First-principles data

Q: What does PBEsol+D3(BJ) give for monoclinic InGa2BSb3P (No. 8) (+2% biaxial strain in the (010) plane, other dimensions held)?
A: The calculated bandgap is 0.00 eV.

Q: What does TASK give for Cu2SnCl6 (R3) (-3% biaxial strain in the (0001) plane)?
A: The calculated direct band gap is 1.274 eV.

Q: What does optPBE-vdW give for rhombohedral KLa2FeO6 (No. 148)?
A: The directional harmonic mean hole mass ⟨1/mh*⟩⁻¹ is 2.148 m0 and the largest atomic spin magnetic moment is 2.358 μ_B.

Task: estimate the rVV10 result for monoclinic ordered Zr0.5Ti0.5Te2 (No. 12) (at 3 GPa) (remark: without LO-TO splitting).
Answer: highest optical phonon frequency at Γ 247 cm⁻¹

Task: estimate the r2SCAN result for orthorhombic CrAg5 (No. 65).
Answer: volume per atom 17.2 Å3/atom

Task: estimate the PBEsol result for tetragonal BeCd3O4 (No. 121) (remark: doubtful).
Answer: directional harmonic mean hole mass ⟨1/mh*⟩⁻¹ 1.506 m0

Q: What does r²SCAN+rVV10 give for tetragonal NbRuMo2 (No. 123)?
A: The density of states within about 0.2 eV of the Fermi energy is 1.000 states/eV per atom and the average band velocity magnitude at EF is 3.913 10⁵ m/s.

Task: estimate the vdW-DF3-opt1 result for triclinic Sr2Al2Si2P5N (No. 1) (remark: doubtful: it includes the strain energy of another functional's geometry).
Answer: heat of formation -0.75 eV atom⁻¹

Q: What does PET-OMat-S (machine-learned potential) give for TiNbRu3Ga (Amm2) (-3% uniaxial strain along [001]) (remark: without LO-TO splitting)?
A: The highest optical phonon frequency at Γ is 277 cm⁻¹.

Q: What does PBEsol give for monoclinic Sr4AsI5 (No. 12)?
A: The heat of formation is -1.77 eV atom⁻¹.

Task: estimate the MACE-MPA-0 (machine-learned potential) result for cubic ZrAuCuAl (No. 216).
Answer: heat of formation -0.43 eV atom⁻¹

Q: What does PBEsol+D3 give for rhombohedral ordered MgSe0.25Te0.75 (No. 160) (-1.6% biaxial strain in the (0001) plane)?
A: The energy difference ΔE with respect to the unstrained lattice is 3.411 meV per atom and the mean in-plane stress (negative in compression) is -1.116 GPa.